First-principles data

Compound  Space group  System  Functional  m<sub>e</sub>* [m_e]
Li<sub>3</sub>AuI<sub>4</sub>  Amm2, orthorhombic  on the lattice of Li3AgI4  HSE06 hybrid DFT  0.27
RbBe<sub>4</sub>As<sub>3</sub>  P4/mmm, tetragonal  -  r2SCAN meta-GGA  0.38
LiN3  R-3m  -  rSCAN  1.67
Li2NiPbO4  P2/m  -  HSE06 hybrid DFT  0.42